Computed values

crystal  space group  functional  result
SnIr2LaP  No. 129  DFT-r2SCAN  states at Fermi level with spin-orbit coupling 0.33 per eV per atom
Al2GaPt8  No. 71  DFT-r2SCAN  states at Fermi level with spin-orbit coupling 0.43 per eV per atom
Au4Sr2GeSi3  No. 115  DFT-r2SCAN  states at Fermi level with spin-orbit coupling 0.36 per eV per atom
Ta2V  Cmcm  DFT-r2SCAN  states at Fermi level with spin-orbit coupling 0.52 per eV per atom; cohesive energy with spin-orbit coupling 6.58 eV/atom